Calculated properties

Compound & Space group & System & Functional & Computed largest energy gap near the Fermi level [eV] & Computed energy gap between occupied and unoccupied states [eV] \\
\hline
CrGaO$_{3}$ & R3c & germanium at the gallium position ($\mathrm{Ge_{Ga}}$), with 12.5% germanium & optB86b-vdW+U & 2.687 & 0.000 \\
HfSSe & P3m1 & chlorine at the selenium position ($\mathrm{Cl_{Se}}$) (site 1 of 4), with 8.33% chlorine & HSE06 & 0.354 & 0.000 \\